First-principles data

According to RPBE//r2SCAN+rVV10, the reaction CoCp2 → C10H9Co* + H* (by C-H scission, and then H2O leaves to the gas, taking the surface's OH with it; CoCp2 = bis(cyclopentadienyl)cobalt) on disordered RuO2 adlayer on Ru(0001) with surface OH coverage of 3.8 per nm² (model of native RuOx on Ru) (lateral cell area: 1.57 nm²) (remark: r2SCAN+rVV10 missed its lab check on barriers; crowded by its periodic images; its electronic state is in doubt; one patch of a glass that a learned potential made; the adsorbed molecule is an ion) has an energy barrier with respect to the adsorbed state of 1.70 eV. According to r2SCAN+rVV10, the reaction Co(C5H5)* + H2 → CoH* + CpH on amorphous Si3N4 with 4.3 NH2 and 4.3 NH per nm², carrying the product of N-H* + CoCp2 → N-Co(C5H5)* + CpH (lateral cell area: 1.16 nm²) (remark: not checked against measurements; its edge-sharing tetrahedra may be unusually reactive; one patch of a glass that a learned potential made; the precursor's own reaction is doubtful; the reference surface relaxed to a lower form; the slab has a lower form) has an E_TS relative to the separated reactants of 0.32 eV, a final-state energy with products adsorbed, relative to reactants at infinite separation of 0.27 eV, an overall energy change of reaction from isolated reactants to isolated products of 1.42 eV, a reaction energy including product desorption, relative to the separated reactants, with the surface annealed of 1.27 eV and a desorption energy of the gaseous by-product of 1.16 eV. At the transition-state theory on r2SCAN+rVV10 level, dicarbonyl(cyclopentadienyl)(ethyl)ruthenium adsorbed on a full inhibitor layer of butanethiol (bound by BuSH → C4H9S* + ½ H2; 5.6 per nm²), less one molecule per cell, on bare TiN(100) slab (in-plane cell area 1.78 nm², pressure of the gas 10 Pa) (remark: not checked against measurements; its electronic state is in doubt; the reference layer relaxed to a lower form; with estimated vibrations) shows a base-10 logarithm of the equilibrium fractional coverage of the intact adsorbate at 250 °C, without reactions of -10.1. According to transition-state theory on HSE06-D3(BJ)//r2SCAN+rVV10, HfCl4 adsorbed on a full inhibitor layer of methanethiol (bound by MeSH + OH* → CH3S* + H2O; 3.3 per nm²), less one molecule per cell, on amorphous HfO2 with 6.7 OH per nm² (1.19 nm² cell, gas at 10 Pa) (remark: not checked against measurements; one patch of a glass that a learned potential made; with estimated vibrations) has a base-10 logarithm of the equilibrium fractional coverage of the intact adsorbate at 250 °C, without reactions of 0.0. According to transition-state theory on HSE06-D3(BJ)//r2SCAN+rVV10, the reaction O-[C6H11]* + MoCl5 → O-MoCl4* + [C6H11]Cl* at a full inhibitor layer of 3-hexyne (bound by hexyne + H* → C6H11*; 2.8 per nm²), less one molecule per cell, on wurtzite CoO(0001) with 5.7 bridging OH per nm² (a model of cobalt's native oxide) (1.40 nm² cell, gas at 10 Pa) (remark: not checked against measurements; an unconfirmed saddle; its electronic state is in doubt; with estimated vibrations) has a log10 of the surface reaction rate constant relative to the adsorbed state, k in s⁻¹, T = 400 °C of -10.3. At the transition-state theory on r2SCAN+rVV10 level, the reaction C3H7O* → C3H6O + H* at a full inhibitor layer of isopropanol (bound by iPrOH → C3H7O* + ½ H2; 3.4 per nm²) on clean Cu(111) surface (lateral cell area: 1.48 nm²) (remark: this method missed its lab check on layers' densities and losses) shows a log10 of the net turnover frequency in s⁻¹ at 150 °C, neglecting competing reactions of 1.7, a log10 of the net turnover frequency in s⁻¹ at 250 °C, neglecting competing reactions of 4.0, a log10 of the net turnover frequency in s⁻¹ at 350 °C, neglecting competing reactions of 5.6 and a log10 of the net turnover frequency in s⁻¹ at 450 °C, neglecting competing reactions of 6.7. According to transition-state theory on rev-vdW-DF2//r2SCAN+rVV10, the reaction Mo(cht)(CO)3 → C10H7MoO3* + H* (by C-H scission; Mo(cht)(CO)3 = tricarbonyl(cycloheptatriene)molybdenum) at a full inhibitor layer of butanethiol (bound by BuSH → C4H9S* + ½ H2; 6.1 per nm²) on clean W(110) surface (in-plane cell area 1.48 nm², pressure of the gas 10 Pa) (remark: not checked against measurements; from a constrained structure, not a true saddle; its electronic state is in doubt; the final products' energy is unknown; the inhibitors move aside, over an unknown barrier; with estimated vibrations) has a log10 of the net turnover frequency in s⁻¹ at 150 °C, neglecting competing reactions of -88.0, a log10 of the net turnover frequency in s⁻¹ at 250 °C, neglecting competing reactions of -72.1 and a log10 of the net turnover frequency in s⁻¹ at 350 °C, neglecting competing reactions of -61.3. According to transition-state theory on rev-vdW-DF2//r2SCAN+rVV10, the reaction [C7H5O2]* + MoCl5 → Cl* + [C7H5O2]MoCl4 at a full inhibitor layer of benzoic acid (bound by PhCOOH + OH* → C7H5O2* + H2O; 3.4 per nm²) on amorphous SiO2 with 4.1 OH per nm² (1.45 nm² cell, gas at 10 Pa) (remark: not checked against measurements; one patch of a glass that a learned potential made; the slab has a lower form; with estimated vibrations) has a log10 of the net turnover frequency in s⁻¹ at 250 °C, neglecting competing reactions of -16.2, a log10 of the net turnover frequency in s⁻¹ at 400 °C, neglecting competing reactions of -12.8 and a log10 of the net turnover frequency in s⁻¹ at 550 °C, neglecting competing reactions of -10.5.